Task: estimate the r²SCAN result for cubic In3Lu (Pm-3m) (remark: doubtful).
Answer: average Fermi velocity 7.560 10⁵ m/s

Q: What does LDA give for tetragonal NiS (P42/mmc) (fixed PtS cell)?
A: The average Fermi velocity is 1.663 10⁵ m/s and the maximum site-projected spin moment is 0.000 μ_B.
As measured, unstrained NiS (B8, P63/mmc) has an ordered moment of 1.5 μB (for Ni, 0 K).

Task: estimate the optB88-vdW result for tetragonal Nb2CN (P4/mmm) (sheared by +4.5% between the [001] and [110] axes).
Answer: average Fermi velocity 7.394 10⁵ m/s, strain energy 9.172 meV/atom and shear stress 5.913 GPa

Task: estimate the PBE result for orthorhombic AgNi (Cmmm).
Answer: average Fermi velocity 2.901 10⁵ m/s and maximum site-projected spin moment 0.416 μ_B